First-principles data

Formula & Symmetry & Functional & Theoretical E$_{g}$^dir [eV] \\
\hline
In$_{3}$Al$_{2}$PAs$_{4}$ & R3m & B3PW91 & 1.552 \\